At the MACE-MPA-0 (machine-learned potential) level, Au2 O2 Sr1 (I41/amd) (remark: without LO-TO splitting) shows a highest zone-center phonon of 506 cm⁻¹.
According to SevenNet-0 (machine-learned potential), Cr1 F4 Pb1 (C2/m) (remark: without LO-TO splitting) has a highest zone-center phonon of 427 cm⁻¹.
At the MACE-MPA-0 (machine-learned potential) level, HgVC4N4S4 (I-4) (remark: doubtful: it relaxed to a cell whose proportions differ from the given one's by over 8%; without LO-TO splitting) shows a highest zone-center phonon of 2031 cm⁻¹.
According to PET-OMat-S (machine-learned potential), Ag1 Cu3 In1 (P-1) (remark: without LO-TO splitting) has a highest zone-center phonon of 263 cm⁻¹.
According to SevenNet-l3i5 (machine-learned potential), Ti2FeIrCo2Al2 (P-4m2) (remark: without LO-TO splitting) has a highest zone-center phonon of 389 cm⁻¹.
According to PET-OMat-S (machine-learned potential), Sr2TiRuO6 (Fm-3m) (remark: without LO-TO splitting) has a highest zone-center phonon of 778 cm⁻¹.
At the PBEsol level, Mg1 Ni12 Si3 (P4/mmm) (remark: without LO-TO splitting) shows a highest zone-center phonon of 371 cm⁻¹.
At the PET-MAD-S 1.6+D3(BJ) (machine-learned potential) level, As1 In3 P1 Sb1 (Pm) (remark: without LO-TO splitting) shows a highest zone-center phonon of 311 cm⁻¹.
According to HSE06, Al5 Pt2 Ti1 (I4/mmm) (remark: without LO-TO splitting) has a highest zone-center phonon of 351 cm⁻¹.
According to PET-OMAD-S (machine-learned potential), Pt7 Zr1 (Fm-3m) (remark: without LO-TO splitting) has a highest zone-center phonon of 186 cm⁻¹.
At the SevenNet-0 (machine-learned potential) level, Ge4 Pt1 S3 Te2 (I4mm) (remark: without LO-TO splitting) shows a highest zone-center phonon of 336 cm⁻¹.
According to SevenNet-0 (machine-learned potential), Co2 Ni1 W1 (P4/mmm) (remark: without LO-TO splitting) has a highest zone-center phonon of 242 cm⁻¹.